Calculated properties

With B3LYP-D4/C-PCM with 12 explicit outer waters, we obtain for [Ni(NO₃)(OH)(H₂O)₄] in aqueous solution (octahedral, triplet, ligand bound by 1 O; ligand, in any protonation state: nitrate) a mean nickel–ligand oxygen bond length of 2.181 Å, an average Ni–O distance to the hydroxo ligands of 2.035 Å, a ⟨r(Ni–OH2)⟩ of 2.105 Å, a number of hydrogen bonds donated to outer-sphere water molecules of 7 and a nHB accepted from outer-shell waters of 7.
Calculations on the reaction N-H* + Mo(NtBu)2(NMe2)2 → N-Mo(NtBu)2(NMe2)* + HNMe2 (Mo(NtBu)2(NMe2)2 = bis(tert-butylimido)bis(dimethylamido)molybdenum) at a full inhibitor layer of butanal (bound by butanal → C4H8O*; 0.9 per nm²) on amorphous Si₃N₄ film surface with NH₂ and NH site densities of 4.3 and 4.3 nm⁻², respectively (1.16 nm² surface unit cell, gas-phase pressure of 10 Pa) with transition-state theory on r2SCAN+rVV10 (remark: not checked against measurements; crowded by its periodic images; its edge-sharing tetrahedra may be unusually reactive; one patch of a glass that a learned potential made; the slab has a lower form; with estimated vibrations) yield a log10 of the net rate per site in s⁻¹ at 150 °C, for this reaction in the absence of competing ones of 0.1, a log10 of the net rate per site in s⁻¹ at 250 °C, for this reaction in the absence of competing ones of -0.8 and a log10 of the net rate per site in s⁻¹ at 350 °C, for this reaction in the absence of competing ones of -1.3.
Calculations on an isolated neutral Ba–W atom pair (in the lowest electronic state located) with scalar-relativistic r2SCAN yield an energy of the next electron configuration found above the lowest at 2.6 Å separation of 0.22 eV.
With r2SCAN, we obtain for tellurium-doped ZrO₂ in the polar Pca2_1 phase, Te on 12.5% of cation sites (no applied stress, random alloy modelled by one Zr₂₈Te₄O₆₄ SQS, single-domain, axis convention: 1 the longest axis, 3 parallel to P on the fluorite-referenced branch) (remark: not checked against measurements) an elastic constant C44 of 85 GPa, an elastic constant C55 of 83 GPa and an elastic constant C66 of 103 GPa.
Calculations on the surface reaction H₂O(ads) + Br(ads) → HBr(ads) + OH(ads) on Mo(111) with rev-vdW-DF2 (remark: not checked against measurements) yield a ΔEr (each adsorbed species calculated separately) of 1.43 eV.
With r2SCAN, we obtain for the intrinsic stacking fault on (111) in InAs (F-43m) (under 3% compressive strain along the plane's normal, counting the work against that constant stress, repeated every 48 Å) (remark: not checked against measurements; a shift away from the gap comes only from the repetition) a computed decrease in band gap of 0.009 eV, a VBM shift relative to the perfect crystal of 0.013 eV and an E_CBM − E_CBM(perfect crystal) of 0.004 eV.
Calculations on gaseous AlH2⁻ (anion of: aluminium dihydride) with ωB97M-V//ωB97X-D3(BJ) yield a multiplicity of the most stable spin state of 1.
With PBE0-D3(BJ), we obtain for gaseous CH3CHCHN(CH3)CH3 a shortest C-H distance of 1.080 Å, a longest C-H bond length of 1.10 Å, a shortest C–C bond of 1.340 Å, a longest C-C bond length of 1.49 Å, a shortest C-N distance of 1.380 Å and a longest C-N bond length of 1.44 Å.
Calculations on the reaction RuF₃(NH₂)(g) + e⁻ → RuF₃⁻(g) + NH₂(g) with B2GP-PLYP-D3(BJ)//ωB97X-D3(BJ) (remark: not checked against measurements; a ground state's spin is unsure) yield a thermodynamic energy threshold E_thr at 0 K of -0.62 eV.
Calculations on the N-B pair (N_O–B_Si) in sinoite (N₂OSi₂) (charge +2, atom: Si with 3 N at 1.65 Å, 2.1 Å from the defect) with r2SCAN ΔSCF (remark: such values missed their lab check; the ground state's spin is unsure; the frozen core may make Si's shifts 10 to 20% too large) yield an EB(Si 2p) − EB(Si 2p, perfect crystal) of 1.64 eV, an initial-state component of the silicon 2p XPS chemical shift, referenced to the defect-free host of 1.90 eV and a final-state term of the Si 2p CLS (referenced to the defect-free bulk) of -0.26 eV.
Calculations on the gas-phase dissociative electron attachment e⁻ + GeHEt2 → GeHEt + C2H5⁻ with PBE0-D3(BJ)//ωB97X-D3(BJ) (remark: not checked against measurements) yield a thermodynamic energy threshold E_thr at 0 K of 2.39 eV.
Calculations on the first transition state for Si–O bond cleavage in Si(OSiH₃)₂(OH)-OSiH₃ (SiO₂ cluster model) by NH₃ in water (3 further explicit waters, etchant at 1 mol/L, associative path; at this point: Si-N forms) with ωB97M-V/SMD//B3LYP-D4 yield a Si(central)–O(leaving) Wiberg index of 0.70, a charge of the central Si in Knizia's intrinsic atomic orbital scheme of 1.89 e, an IAO charge on the leaving O of -1.01 e and a Wiberg index of the developing Si···N bond of 0.18.
With r2SCAN+SOC, we obtain for AlAu₄ (P2₁3, #198) (r2SCAN-relaxed structure) a ρ₀λ product (constant mean free path approximation) of 22.7 ×10⁻¹⁶ Ω m².
Calculations on gaseous ClO2F (name: fluorodioxochlorine) with ωB97M-V without VV10//ωB97X-D3(BJ) (remark: not checked against measurements) yield an isotropic static electronic polarizability of 4.19 Å^3.
Calculations on free-standing wz-AlN(101̄0) (bulk space group P6_3mc, thickness of 4 cation layers) (unpassivated) with r2SCAN+rVV10 (remark: not checked against measurements) yield a mean Bader charge of the cations in cation layer 1, counted inward from the surface and averaged over the two faces of 2.38 e and a mean Bader charge of the cations in cation layer 2, counted inward from the surface and averaged over the two faces of 2.41 e.
Calculations on the reaction C3H9OSi* + H* → C3H10OSi at a full inhibitor layer of (diethylamino)trimethylsilane (bound by SiMe3(NEt2) + H* → SiC3H9* + C4H11N; 2.5 per nm²) on amorphous HfO₂ film surface with an areal OH density of 6.7/nm² (1.19 nm² surface unit cell) with transition-state theory on r2SCAN+rVV10 (remark: this method missed its lab check on layers' densities and losses; one patch of a glass that a learned potential made) yield an Arrhenius activation energy in the forward direction at 250 °C of 1.18 eV, a logarithmic forward prefactor log10(νf/s⁻¹) at 250 °C of 13.6, a lg(k_forward/s⁻¹) at 250 °C of 2.3, a base-10 logarithm of the reverse rate coefficient in s⁻¹ at 250 °C of 12.1, an Arrhenius activation energy for desorption of the gaseous product at 250 °C of 0.80 eV and a log10 A (s⁻¹) for desorption of the gaseous product at 250 °C of 18.0.